First-principles data

Compound	Symmetry	Case	Functional	Remark	Result
LiIr₃	Imm2	-	TASK	not checked against measurements	ρ₀λ product along a (constant mean free path approximation) 5.50 ×10⁻¹⁶ Ω m²; resistivity–mean free path product for transport along b, constant-λ approximation 11.1 ×10⁻¹⁶ Ω m²; c-axis ρ₀λ figure of merit in the constant-mean-free-path approximation 8.58 ×10⁻¹⁶ Ω m²; product of bulk resistivity and electron mean free path, averaged over current directions, with constant mean free path 7.72 ×10⁻¹⁶ Ω m²
diffusion of the Si vacancy along the coincidence interface of Si-terminated CoSi2(111) with Si-terminated 3C-SiC(111)	-	lattices matched 9:13 by surface cells, in-plane rotation 13.9°, SiC lattice strained to fit by 1.5% and 1.5%	r²SCAN	this method missed its lab check; an idealized interface	segregation energy relative to the same defect in bulk CoSi₂ (negative = favourable) -0.70 eV
the reaction (CH3)3CNH2* → CH3C(CH2)(CH3)NH2* + H* on Rh(111) precovered with 6.0 Cl per nm²	-	1.01 nm² cell	RPBE//rev-vdW-DF2	the barrier may be too high, as the path starts above the reactants' lowest state	transition-state energy relative to the adsorbed reactant 1.20 eV; coverage-induced shift of the transition-state energy from its clean-surface value, both relative to the gas phase 0.67 eV
bixbyite In2O3	Ia-3	Fe on In's site, S6-symmetric In site, charge +1, 4 unpaired electrons, no free-carrier scattering	HSE06 (partly with r²SCAN force constants) + T-matrix and Boltzmann transport	the same calculation in r2SCAN missed its lab check on dopants that give free carriers; the defect's scattering is probably a little low; leaves out scattering by the defect's spin or reorientation; the change in the bonds probably reaches beyond the atoms calculated	kL (300 K, defect conc. 1e17 cm⁻³) 12.8 W/m·K; lattice component of the thermal conductivity at 300 K with 1 × 10¹⁸ defects per cm³ 12.7 W/m·K; lattice thermal conductivity at 300 K for a defect concentration of 1 × 10¹⁹ cm⁻³ 12.6 W/m·K; phonon thermal conductivity at 300 K and a defect density of 1 × 10²⁰ cm⁻³ 11.7 W/m·K; phononic thermal conductivity at 300 K with 1 × 10²¹ defects per cubic centimetre 8.24 W/m·K
SiH2(NHtBu)2 adsorbed on hydroxylated β-Ga2O3(010), with 5.8 terminal OH and 5.8 bridging OH per nm²	-	coverage 0.49 per nm², intact	RPBE-D3//r²SCAN+rVV10	not checked against measurements	adsorption energy, defined as E(adsorbate/surface) − E(surface) − E(free adsorbate) -1.02 eV
molybdenum	Im-3m	defect pair of copper and off-center fluorine, each replacing one molybdenum atom,, 108-site supercell, pair separation 2.58 Å, lattice-site separation 2.73 Å, 1 common host neighbor, F coordinated by 4 Mo	r²SCAN	this method missed its lab check on indium's pairs in Cu and Ag; may include binding to the vacancy beside F; the interaction reaches far, so further shells and periodic images may matter	binding energy (positive for attraction) 0.556 eV
an N vacancy near the interface of Si3N4 on GaN(1-100)	-	2.5 Å into the amorphous Si3N4 from interface 2, at a site bonded to 3 Si	TASK	one site in one model; one charge is only metastable; the glass itself may hold the carrier; not converged with the cell's size; the same calculation in HSE06 missed its lab check	Et − Ev (+3/+1), GaN 0.70 eV
the gas-phase ion-pair formation e⁻ + MnCp(CO)2(N2) → Mn(CO)2(N2)⁺ + Cp⁻ + e⁻	-	-	PBE0-D3(BJ)//ωB97X-D3(BJ)	not checked against measurements	thermodynamic threshold (T = 0 K) 8.73 eV
reaction RuH2(PF3)4(g) + AlH3(N(CH3)3)(g) → RuAl(s) + N(CH3)3(g) + 4 PF3(g) + 5/2 H2(g)	-	-	ωB97M(2) with measured sublimation enthalpies and rev-vdW-DF2's formation energy of the solid	the same calculation in ωB97M-V missed its lab check	enthalpy change of the reaction at 298 K 1.49 eV
monoclinic HfO2	P21/c	W on Hf's site next to a vacancy of Hf, net spin 0 μB at charge -2 and 1 μB at charge -3	HISS	such values missed their lab check	emission linewidth at 0 K for electron capture by the -2 charge state 0.53 eV
V_O defect in the interface region of a-HfO₂ on a-SiO₂, interface model 2	-	1.8 Å into the amorphous HfO2 from interface 1, total charge 0, reaction: among the atoms of the O vacancy + H2, a step that breaks Hf-O, Hf-O, Hf-H, Hf-H, Hf-O and Hf-O and forms Hf-H, Hf-H, Hf-O and Hf-H	r²SCAN+rVV10	one path at one site in one model; a more direct path may be much lower; not checked against measurements	activation energy of the forward reaction 0.50 eV; barrier height for the reverse reaction 1.25 eV
NH₃-assisted H2O cleavage in water of the Si-O bond of the SiGe-oxide cluster model Si(OH)₃-OGe(OH)₃	-	extra explicit waters: 3, etchant: 1 M, mechanism: associative	ωB97M-V/C-PCM//B3LYP-D4	this method missed its lab check; the change with temperature is unreliable	log10 of the Eyring rate constant per bond (s⁻¹) at 80 °C and 1 M etchant 1.9